Simulation summary

| Formula | Symmetry | Case | experiment | Method | Remark | Result |
|---|---|---|---|---|---|---|
| ordered Ge0.75Si0.25C | P-6m2 | under uniaxial strain of -2% in the [11-20] direction | - | r2SCAN+rVV10 | - | V/N 14.9 Å3/atom |
| AlB2-type VB2 | P6/mmm | - | Debye temperature 850 K (calorimetric, low-temperature specific heat) | PBEsol | - | Debye temperature from elastic wave velocities 1160 K |
| TiTa3B4 | Pmm2 | - | - | PBEsol+DMFT | - | largest long-lived d-shell local moment in the paramagnetic state 0.060 μB; largest unscreened (instantaneous) d-shell local moment 1.559 μB; effective mass enhancement 1.028 |
| In2CN2O2 | P-3m1 | - | - | PBEsol | - | formation energy per atom -0.73 eV atom⁻¹ |
| Hg2BeSeTe2 | P3m1 | - | - | PET-OMat-S (machine-learned potential) | - | V/N 30.1 Å3/atom |
| MnPd5Bi | P4/mmm | spins 120° spiral | - | PBEsol | - | avg. NN distance rNN 2.725 Å |
| Cu4Rh2NiAl7 | C2/m | on the lattice of Ru4Rh2NiAl7 | - | PBEsol | - | density of electronic states g(E) within roughly 0.4 eV on either side of the Fermi level 0.293 states/eV per atom |
| WVSSe3 | P3m1 | - | - | rev-vdW-DF2 | - | mass per unit volume 7.196 g/cm^3; avg. NN distance rNN 2.474 Å; a-axis lattice constant 3.288 Å; unit cell dimension c 12.42 Å; ⟨dNN⟩ (W site, 6-fold coordination) 2.500 Å |
| VCu3 | P6_3/mmc | - | - | LDA | doubtful: it includes the strain energy of another functional's geometry | formation energy per atom 0.26 eV atom⁻¹ |
| Zr6C3N | C2 | - | - | PET-OMAD-S (machine-learned potential) | - | formation energy per atom -1.05 eV atom⁻¹ |
| ordered HgS0.2Se0.2Te0.6 | R3m | (0001) in-plane biaxial strain of +1.6% | - | PBEsol | - | V/N 32.2 Å3/atom |
| ordered RuIn0.2Al0.8 | P4/mmm | - | - | PBEsol | - | lowest optical phonon frequency at Γ (imaginary shown as negative) 78.49 cm^-1 |